Simulation summary

WURb$_{2}$Sb$_{2}$O$_{12}$ (space group C2/m) by hybrid DFT (HSE06) -> calculated band-gap energy 3.5 eV
RbPd2P2 (space group C2/c) by DFT (r2SCAN) -> G 14 GPa, Young's modulus E 39 GPa
tetragonal Cd4TeSeS2 (space group No. 121) by an optimally tuned hybrid with spin-orbit coupling -> calculated band-gap energy 2.0 eV
SnIn$_{2}$Se$_{4}$ (space group P$\bar{3}$m1), temperature: 600, bands: hse06, carriers: holes, doping: 19 by r²SCAN's bands fitted to HSE06's (with spin-orbit coupling) -> HSE06+SOC band gap of the bands used 0.38 eV
Sn$_{4}$Ag$_{3}$KGe$_{3}$Si$_{3}$As$_{12}$ (space group C2) by r²SCAN+rVV10 -> formation energy from the elements -0.1 eV/atom
HgBSe (space group R$\bar{3}$m) by r²SCAN+rVV10 -> density ρ 8.05 g/cm3, E$_{hull}$ (compound itself excluded from the hull) 80 meV/atom, atomization energy per atom 3.36 eV/atom, total DOS at the Fermi energy 0.08 per eV per atom
Hf$_{6}$CCl$_{12}$ (space group R$\bar{3}$) by DFT (r2SCAN) -> formation energy from the elements -1.8 eV/atom
Pr2Dy2Bi2O8BrCl (space group P4mm) by DFT (r2SCAN) -> volume 18 Å³ per atom